compound; case; functional; remark; initial-state W 4f core-level shift relative to the average line inside the electrode [eV]
W(110)/amorphous Al2O3/W(110) stack; model's only W atom bonded to 13 W in the electrode in a stack; PBEsol on r2SCAN geometries; "atoms' shifts narrowly missed their lab check; one small model of the interface; the stack has a lower, rebuilt form"; 0.01